Computed values

Sc2TaB2 (C2/c, No. 15) by DFT (PBEsol) → formation energy -0.20 eV/atom